* orthorhombic Fr$_2$TeS$_2$(110) slab (space group Cmc2$_1$, #36), t$_{film}$ = 12.8 Å: GGA-PBEsol γ$_{surf}$ 0.2 J/m^2
* Sc6Sn2O (space group P-3m1): MACE-MPA-0 (machine-learned potential) lowest q = 0 optical phonon frequency ν$_{opt}$ (minus sign if imaginary) 106.0 cm^-1